We ran r2SCAN+SOC on zinc-site gold (site 4 of 5) in tetragonal Al1 Ba2 Zn7 in P-4m2, #115 (with 7.14% gold) (remark: doubtful: this method may have relaxed the cell to another structure than the given one) and found that its electronic density of states near the Fermi level (within about 0.4 eV) is 0.539 states/eV per atom.
When hexagonal Ba1 Ni2 Si1 in P6_3/mmc, #194 is calculated with r2SCAN, the electronic density of states near the Fermi level (within about 0.4 eV) is 0.648 states/eV per atom.
When hexagonal C3 Ga1 V4 in P6_3/mmc, #194 is calculated with r2SCAN+D3(BJ), the electronic density of states near the Fermi level (within about 0.4 eV) is 0.401 states/eV per atom.
We ran HISS on a neutral palladium-site vacancy (12-fold site) in tetragonal Ca1 Pd5 Si2 Y1 in P4/mmm, #123 (36 atoms/cell) and found that its electronic density of states near the Fermi level (within about 0.4 eV) is 0.357 states/eV per atom.